DFT (PBEsol) run on Rb2ZnCl2Br2 in I4/mmm (remark: doubtful) finished: hole mass (harmonic mean over directions) = 1.846 m_e
N12 run on TlKO in C2/m, uniaxial strain ε = +1.6% along [100] finished: hole mass (harmonic mean over directions) = 1.720 m_e